We ran LDA on P incorporated on the O sublattice in cupric oxide (CuO) (No. 131) (25% P) and found that its average DOS within approximately ±0.4 eV of the Fermi level is 0.326 states/eV per atom.

When F incorporated on the O sublattice in La4O (No. 221) (12.5% F) is calculated with PBEsol (remark: doubtful), the average DOS within approximately ±0.4 eV of the Fermi level is 1.032 states/eV per atom.

When Cd substituting for In (6-fold site) in In3Bi3S8 (R-3m) (1 in 6) is calculated with WC, the average DOS within approximately ±0.4 eV of the Fermi level is 0.204 states/eV per atom.

We ran rVV10 on Mg incorporated on the Ta sublattice in tantalum disulfide (TaS2) (No. 166) (1 in 8) (remark: doubtful) and found that its average DOS within approximately ±0.4 eV of the Fermi level is 0.384 states/eV per atom.

When a neutral Pd vacancy in BaIr2PdGa4 (No. 166) (32-atom cell) is calculated with PBEsol, the average DOS within approximately ±0.4 eV of the Fermi level is 0.402 states/eV per atom.

We ran LDA on Nb9Bi2S16 (No. 12) (far pair) and found that its average DOS within approximately ±0.4 eV of the Fermi level is 0.515 states/eV per atom.

We ran r²SCAN+rVV10 on Ni incorporated on the Au sublattice in CaAu2Al (No. 194) (25% Ni) and found that its average DOS within approximately ±0.4 eV of the Fermi level is 0.462 states/eV per atom.

When Zr incorporated on the Ti sublattice in TiTaWAl (No. 216) (1 in 8) is calculated with r2SCAN, the average DOS within approximately ±0.4 eV of the Fermi level is 0.548 states/eV per atom.

When YSc2Pt9 (No. 123) is calculated with BEEF-vdW, the average DOS within approximately ±0.4 eV of the Fermi level is 0.656 states/eV per atom.

We ran v2-sregTM on Mn incorporated on the Pt sublattice (site 1 of 4) in β-NbPt3 (4.17% Mn) and found that its average DOS within approximately ±0.4 eV of the Fermi level is 0.527 states/eV per atom, its spin polarization P close to the Fermi level is -8.49 %, its M_tot per cell is 3.424 μ_B and its largest local magnetic moment (spin contribution) is 3.450 μ_B.

We ran M06-SX on ordered Nb3Te0.5S0.5 (No. 200) and found that its average DOS within approximately ±0.4 eV of the Fermi level is 0.392 states/eV per atom.

When a neutral Ba vacancy in BaAuP (No. 164) (54-atom cell) is calculated with PBEsol, the average DOS within approximately ±0.4 eV of the Fermi level is 0.161 states/eV per atom.

We ran r2SCAN on Sn incorporated on the Ga sublattice (site 2 of 3) in Mg2CuGa8 (No. 65) (1 in 24) and found that its average DOS within approximately ±0.4 eV of the Fermi level is 0.336 states/eV per atom.

When Si substituting for Cu in B2 PdCu (Pm-3m) (6.25% Si) is calculated with LDA, the average DOS within approximately ±0.4 eV of the Fermi level is 0.647 states/eV per atom.

We ran r²SCAN+rVV10 on Ca substituting for Sr in Sr3Ni4Cu4 (I-42m) (1 in 9) (remark: doubtful: the average over energy may be far from the value at the Fermi level itself, and can even change the other way) and found that its average DOS within approximately ±0.4 eV of the Fermi level is 0.714 states/eV per atom.

When rutile vanadium dioxide is calculated with WC, the average DOS within approximately ±0.4 eV of the Fermi level is 0.536 states/eV per atom, the spin polarization P close to the Fermi level is 84.92 % and the largest local magnetic moment (spin contribution) is 1.011 μ_B.

When S substituting for O (next to 2 Sn) in Ba3ScSn2O9 (P-3m1) (1 in 18) is calculated with SCAN+rVV10, the average DOS within approximately ±0.4 eV of the Fermi level is 0.556 states/eV per atom.

We ran r²SCAN+SOC on a neutral Ga vacancy (8-fold site) in Ru3PtGa4 (No. 166) (32-atom cell) (remark: doubtful: the average over energy may be far from the value at the Fermi level itself, and can even change the other way) and found that its average DOS within approximately ±0.4 eV of the Fermi level is 0.582 states/eV per atom.

When Zr5TaCoGa2 (Cm) (close pair) is calculated with r2SCAN, the average DOS within approximately ±0.4 eV of the Fermi level is 0.912 states/eV per atom and the pair interaction energy E_int (negative values indicate attraction) is 0.362 eV.

When P incorporated on the N sublattice (next to 4 Hf, 1 Mo and 1 Ti) in Hf2TiMoN2 (No. 38) (1 in 8) is calculated with HISS (remark: doubtful: the cell isn't fully relaxed), the average DOS within approximately ±0.4 eV of the Fermi level is 0.354 states/eV per atom.

When a neutral Si antisite on the Cu site in ScRhCuSi2 (No. 119) (25-atom cell) is calculated with r²SCAN+rVV10, the average DOS within approximately ±0.4 eV of the Fermi level is 0.466 states/eV per atom.

We ran r²SCAN+rVV10 on eta-Ti4Cu2O and found that its average DOS within approximately ±0.4 eV of the Fermi level is 0.627 states/eV per atom, its spin polarization P close to the Fermi level is -20.98 % and its largest local magnetic moment (spin contribution) is 0.408 μ_B.

When a neutral Ba-on-In antisite (site 3 of 3) in BaAg6In6 (C2/m) (26-atom cell) is calculated with PBEsol, the average DOS within approximately ±0.4 eV of the Fermi level is 0.355 states/eV per atom.

We ran HSE06 on Bi incorporated on the Pd sublattice in L12 FePd3 (1 in 24) and found that its average DOS within approximately ±0.4 eV of the Fermi level is 0.373 states/eV per atom, its spin polarization P close to the Fermi level is -32.40 % and its largest local magnetic moment (spin contribution) is 3.874 μ_B.